Calculated properties

crystal, symmetry, theory, result
RuPt5, No. 12, r2SCAN, theoretical Eg (with SOC) 0.00 eV
MgAg3Al2, No. 123, r2SCAN, C_abs/V of a small sphere in water (400–700 nm) 10 μm²/μm³; C_abs/V of a small sphere in water (700–1350 nm) 3.3 μm²/μm³
PbAlSbO6, No. 163, r2SCAN, hull distance 17 meV/atom; cohesive energy of the solid 4.74 eV/atom; ρ 7.35 g/cc; SOC-corrected formation energy -1.812 eV/atom
LiCaBiCl6, No. 163, r2SCAN+rVV10, nearest-neighbour Li–Cl distance 2.65 Å; nearest-neighbour Bi–Cl distance 2.72 Å; nearest-neighbour Ca–Cl distance 2.72 Å